DFT-r2SCAN run on orthorhombic Sr₂Pd₃ [No. 71] finished: bulk modulus B0 = 67 GPa
DFT-PBEsol run on MgCdZnSe3 [P63mc] finished: bulk modulus B0 = 53 GPa
DFT-PBEsol run on trigonal Ti₂Sn₃C₅ [No. 156] finished: bulk modulus B0 = 146 GPa
DFT-HSE06 run on monoclinic Mg₂Cd₂Zn₂Te₅Se [No. 5] finished: bulk modulus B0 = 43 GPa
MACE-MPA-0 (machine-learned potential) run on NbCuAg [P63/mmc] finished: bulk modulus B0 = 166 GPa
PET-OMat-S (machine-learned potential) run on orthorhombic Ti₂ZrMoC₄ [No. 47] finished: bulk modulus B0 = 261 GPa
DFT-PBEsol run on hexagonal KAgF₂ [No. 194] finished: bulk modulus B0 = 51 GPa
MACE-MPA-0 (machine-learned potential) run on trigonal Hg₃Mg₃Se₅Te [No. 156] finished: bulk modulus B0 = 39 GPa
DFT-PBEsol run on rhombohedral Cd₂BiSbO₆ [No. 148] finished: bulk modulus B0 = 140 GPa
DFT-PBEsol run on tetragonal Na₂Ca₂AsP [No. 115] finished: bulk modulus B0 = 37 GPa
PET-MAD-S 1.6 (machine-learned potential) run on orthorhombic copper germanium selenide [No. 36] finished: bulk modulus B0 = 63 GPa
DFT-PBEsol run on rhombohedral Ge₇S₃Se₄ [No. 160] finished: bulk modulus B0 = 50 GPa
SevenNet-l3i5+D3(BJ) (machine-learned potential) run on HgGaAlTe3Se [P1] finished: bulk modulus B0 = 32 GPa
MACE-MPA-0 (machine-learned potential) run on Ba3Zr2PbO9 [P-3m1] finished: bulk modulus B0 = 132 GPa
PET-MAD-S 1.6 (machine-learned potential) run on trigonal InGa₅P₃As₃ [No. 156] finished: bulk modulus B0 = 68 GPa
DFT-HSE06 run on CoAl3 [Cmcm] finished: bulk modulus B0 = 132 GPa